CaSn(CO<sub>3</sub>)<sub>2</sub> (P2<sub>1</sub>2<sub>1</sub>2, orthorhombic) by r2SCAN => volume 15.1 Å^3/atom